Computed values

compound & space group & theory & Hf 5d projected DOS at the Fermi level (states/eV per Hf atom) & Zr 4d projected DOS at the Fermi level (states/eV per Zr atom) & Mn 3d projected DOS at the Fermi level (states/eV per Mn atom) & Sb 5s projected DOS at the Fermi level (states/eV per Sb atom) & Sb 5p projected DOS at the Fermi level (states/eV per Sb atom) \\
\hline
Hf3Zr3MnSb2 & P-62m & r2SCAN & 0.50 & 0.56 & 0.38 & 0.004 & 0.044 \\